We ran derived from perturbation theory for the dielectric response (r2SCAN) on orthorhombic CaI3(SCN) (Pmn2_1) and found that its in-plane optical anisotropy Δn is 1.811.
We ran r2SCAN+rVV10 on rhombohedral K4Pt3 (R-3m) and found that its lowest Γ-point optical vibrational wavenumber is 24 cm⁻¹ and its max. Gamma-point phonon frequency (incl. LO/TO splitting) is 207 cm⁻¹.
When trigonal TlPb3Se3F (P3m1) is calculated with r2SCAN with spin-orbit coupling, the fraction of the CBM spin texture along a single axis (r2SCAN) is 80 %, the r²SCAN spin-splitting energy ΔE at the CBM is 35 meV, the r2SCAN share of the spin texture along one axis near the VBM is 50 %, the r2SCAN spin splitting at the valence band maximum is 145 meV and the r2SCAN Rashba coefficient α_R at the CBM is 0.90 eV Å.
When tetragonal BaRhSn3 (I4mm) is calculated with r2SCAN, for the best-conducting or the mean polarisation, the lowest plasmon energy for the most conductive or the average polarisation is 12.43 eV.
When orthorhombic La3Si3F2 (Cmcm) is calculated with r2SCAN+rVV10, the density ρ is 5.39 g/cm3, the energy relative to the most stable decomposition products is 11 meV atom⁻¹, the cohesive energy per atom is 5.66 eV per atom and the DOS(E_F) is 0.26 per eV per atom.
We ran r2SCAN+rVV10 on cubic CrSBr (F-43m) and found that its electron density-of-states effective mass is 0.82 m₀, its smallest principal value of the conduction-band effective mass tensor is 0.66 m₀, its m*_e along the heaviest axis is 0.66 m₀, its CB to CB+1 separation ΔE at the CBM k-point is 0.48 eV, its hole density-of-states effective mass is 9.45 m₀ and its m_h* along the lightest direction is 4.78 m₀.
We ran DFT-r2SCAN on tetragonal BaAg2Sn2 (I4/mmm) and found that its lowest of the three principal plasma energies is 4.64 eV, its −ε_1/ε_2 at 300 nm is 0.28, its reflectivity at 300 nm is 45 % and its reflectance difference between polarizations at 300 nm is 0 points.
We ran G₀W₀@r2SCAN on rhombohedral MgH2 (R3) and found that its lowest direct QP gap from one-shot GW starting from r2SCAN is 6.86 eV and its ΔE_g (direct minus fundamental, G0W0 from r²SCAN) is 0.29 eV.
When tetragonal CdSiSe2S (P4_2/mnm) is calculated with DFT-HSE06, the theoretical minimum direct energy gap is 3.43 eV.
We ran DFT-r2SCAN on rhombohedral Y2NS (R-3m) and found that its net spin moment is 0.0 μ_B/atom.
When rhombohedral TlTaF6 (R-3) is calculated with DFT-HSE06, the theoretical minimum direct energy gap is 6.31 eV.
We ran r2SCAN+rVV10 on BaHgS2 (R-3m) and found that its theoretical Kane energy at the minimum direct band gap is 1.42 eV.